First-principles data

| Compound | Space group | Functional | Theoretical density [g/cm^3] | Average nearest-neighbor distance [angstrom] | Unit-cell parameter a [angstrom] | Cell parameter along the c axis [angstrom] | Mean Al–neighbor distance (12 nearest neighbors) [angstrom] | Mean Ag–neighbor distance (12 nearest neighbors) [angstrom] |
|---|---|---|---|---|---|---|---|---|
| Ti4Al3Ag | I4/mmm | r²SCAN | 4.865 | 2.824 | 5.647 | 8.140 | 2.842 | 2.842 |